Calculated properties

According to optB88-vdW//rev-vdW-DF2, the reaction Ru(tmm)(CO)3* → Ru(tmm)(CO)2* + CO* on Ru(0001) precovered with 10.1 O per nm² (1.59 nm² cell, tmm: trimethylenemethane) (remark: the same calculation in rev-vdW-DF2 missed its lab check on clean surfaces' barriers; the clean surface's value is doubtful) has a transition-state energy relative to that on the clean surface, both referenced to the gas phase of 1.79 eV.
At the r2SCAN-D4//ωB97X-D3(BJ) level, dissociative electron ionisation of an isolated SiF₂I₂ molecule into SiFI₂⁺, atomic fluorine and 2 outgoing electrons (remark: not checked against measurements) shows a reaction threshold energy from thermochemistry at 0 K of 13.94 eV.